At the r2SCAN meta-GGA level, a dilute Ti solute in NiPdSi2 in P21/m shows a solution energy of Ti on the Pd site of -0.07 eV, a ΔH_sol(Ti on Pd site) at saturation of 1.61 eV and a volume change per Ti atom substituting for Pd of 3.3 Å³.